DFT results

We ran DFT-r2SCAN on a 2D sheet of BiSbSeTe2 (+3% in-plane uniaxial strain perpendicular to the shortest lattice vector) and found that its unit-cell parameter a is 4.235 angstrom, its lattice constant b is 7.621 angstrom, its average nearest-neighbor distance is 3.014 angstrom, its geometric thickness (center to center of the outermost atoms) is 7.090 angstrom, its shortest Sb nearest-neighbour distance is 2.978 angstrom and its first-shell Sb bond distance (max.) is 3.109 angstrom.

We ran PBE+U on DyGd2Co7C2 (space group P63/mmc) and found that its unit-cell parameter a is 5.071 angstrom and its c-axis length is 13.99 angstrom.

We ran DFT (LDA) on Pb2SSe (space group P4/mmm) (under biaxial strain of +1.2% in the (110) plane) and found that its unit-cell parameter a is 4.224 angstrom, its c-axis length is 6.011 angstrom, its mass per unit volume is 8.135 g/cc, its average nearest-neighbor distance is 2.966 angstrom, its shortest Se nearest-neighbour distance is 2.966 angstrom and its first-shell Se bond distance (max.) is 3.008 angstrom.

When GaAlAsSb (space group R3m) (-1% biaxial strain in the (0001) plane) is calculated with DFT-PBE, the unit-cell parameter a is 4.204 angstrom, the c-axis length is 20.87 angstrom, the mass per unit volume is 4.576 g/cc, the average nearest-neighbor distance is 2.536 angstrom, the shortest Ga nearest-neighbour distance is 2.551 angstrom and the first-shell Ga bond distance (max.) is 2.684 angstrom.